First-principles data

SiC (silicon carbide) (space group F-43m), Si_i at the Si-core Lomer edge dislocation, Burgers vector 1/2⟨110⟩, line along ⟨110⟩, glide plane (001), core structure: 5/7 ring, one defect per 12.3 Å of line by r2SCAN (remark: this method missed its lab check in Si; an electronic state is unsure; the crystal between the cell's cores is strongly sheared) → defect–dislocation interaction energy, attraction counted as positive, Fermi energy 0.34 eV above the valence band edge 5.20 eV, defect–dislocation interaction energy, attraction counted as positive, Fermi energy 1.66 eV above the valence band edge 7.68 eV